Q: What does DFT-r2SCAN give for an O atom (bonded to 1 In and 3 Zn; 3.55 Å from the defect) at an O vacancy (charge 0; the missing O was bonded to 2 In and 2 Zn; nearest metals In at 2.1 Å, In at 2.1 Å, Zn at 2.5 Å, Zn at 2.6 Å and Ga at 3.7 Å) in amorphous InGaZnO4 of low density (5.24 g/cm³) (remark: such values missed their lab check; a learned potential made the glass; includes a lasting rearrangement of the glass; the sign means little, as η is near 1)?
A: The NQCC C_Q for ¹⁷O is -2.91 MHz and the electric-field-gradient (EFG) asymmetry η is 0.94.